trirutile-type Al<sub>2</sub>TeO<sub>6</sub> / DD-r2SCANH with spin-orbit coupling / calculated E<sub>g</sub>: 5.8 eV